Computed values

GaVO3 (P63/mmc) by r2SCAN+U shifted to the HSE06 gap => onset of direct absorption at 1 per μm 3.15 eV, calculated onset above band gap 0.30 eV, onset of direct absorption at 10 per μm 5.13 eV, direct absorption at 589 nm 0.00 per μm, efficiency of an ideal solar cell 0.5 μm thick by direct absorption 3.4 %
C16H14N4 (P-1) by r2SCAN+rVV10 shifted to the HSE06 gap => onset of direct absorption at 1 per μm 3.36 eV, calculated onset above band gap 0.02 eV, onset of direct absorption at 10 per μm 3.48 eV, direct absorption at 589 nm 0.00 per μm, efficiency of an ideal solar cell 0.5 μm thick by direct absorption 1.9 %
C8H14N2O9 (P21) by r2SCAN+rVV10 shifted to the HSE06 gap => onset of direct absorption at 1 per μm 6.27 eV, calculated onset above band gap 0.14 eV, onset of direct absorption at 10 per μm 6.91 eV, direct absorption at 589 nm 0.00 per μm, efficiency of an ideal solar cell 0.5 μm thick by direct absorption 0.0 %
Gd3ONSe2 (C2/m) by r2SCAN shifted to the HSE06 gap => onset of direct absorption at 1 per μm 2.93 eV, calculated onset above band gap 0.16 eV, onset of direct absorption at 10 per μm 3.52 eV, direct absorption at 589 nm 0.00 per μm, efficiency of an ideal solar cell 0.5 μm thick by direct absorption 5.2 %
KTlTeO3 (P-3) by r2SCAN shifted to the HSE06 gap => onset of direct absorption at 1 per μm 3.74 eV, calculated onset above band gap 0.30 eV, onset of direct absorption at 10 per μm 4.58 eV, direct absorption at 589 nm 0.00 per μm, efficiency of an ideal solar cell 0.5 μm thick by direct absorption 0.4 %
Cs2KCa2Br7 (I4/mmm) by r2SCAN+rVV10 shifted to the HSE06 gap => onset of direct absorption at 1 per μm 5.67 eV, calculated onset above band gap 0.26 eV, onset of direct absorption at 10 per μm 6.36 eV, direct absorption at 589 nm 0.00 per μm, efficiency of an ideal solar cell 0.5 μm thick by direct absorption 0.0 %
C8H8NO9Pr (P-1) by r2SCAN+rVV10 shifted to the HSE06 gap (remark: 4f levels left out) => onset of direct absorption at 1 per μm 3.74 eV, calculated onset above band gap 0.10 eV, onset of direct absorption at 10 per μm 3.82 eV, direct absorption at 589 nm 0.00 per μm, efficiency of an ideal solar cell 0.5 μm thick by direct absorption 0.4 %
CdSnBrCl3 (Cmcm) by r2SCAN+rVV10 shifted to the HSE06 gap => onset of direct absorption at 1 per μm 3.30 eV, calculated onset above band gap 0.04 eV, onset of direct absorption at 10 per μm 3.38 eV, direct absorption at 589 nm 0.00 per μm, efficiency of an ideal solar cell 0.5 μm thick by direct absorption 2.2 %
KPF6 (potassium hexafluorophosphate) (R-3) by r2SCAN shifted to the HSE06 gap => onset of direct absorption at 1 per μm 10.87 eV, calculated onset above band gap 0.80 eV, onset of direct absorption at 10 per μm 11.43 eV, direct absorption at 589 nm 0.00 per μm, efficiency of an ideal solar cell 0.5 μm thick by direct absorption 0.0 %
K3Tl2GaBr6 (C2/m) by r2SCAN+rVV10 shifted to the HSE06 gap => onset of direct absorption at 1 per μm 4.10 eV, calculated onset above band gap 0.16 eV, onset of direct absorption at 10 per μm 4.72 eV, direct absorption at 589 nm 0.00 per μm, efficiency of an ideal solar cell 0.5 μm thick by direct absorption 0.0 %
K5YbMo4O16 (C2/c) by r2SCAN shifted to the HSE06 gap => onset of direct absorption at 1 per μm 4.97 eV, calculated onset above band gap 0.30 eV, onset of direct absorption at 10 per μm 8.34 eV, direct absorption at 589 nm 0.00 per μm, efficiency of an ideal solar cell 0.5 μm thick by direct absorption 0.0 %
Ga3Am(BO3)4 (C2) by r2SCAN shifted to the HSE06 gap => onset of direct absorption at 1 per μm 3.60 eV, calculated onset above band gap 0.06 eV, onset of direct absorption at 10 per μm 7.66 eV, direct absorption at 589 nm 0.00 per μm, efficiency of an ideal solar cell 0.5 μm thick by direct absorption 0.6 %